r²SCAN predicts that Li3TaO4 [P2/c, monoclinic] has an energy required to release solid Li2O of 0.99 eV per formula unit.
HSE06 predicts that CsRb2Rh [Fm-3m, cubic] has a computed smallest direct gap of 0.75 eV.
r²SCANh gives Lu3CuSiS7 [R3, rhombohedral] a volume of 22.4 Å³/atom.
r²SCAN gives CsPdF4 [Imma, orthorhombic] a maximum local moment m_max of 0.43 μ_B and a μ_0M_s of 0.00 T.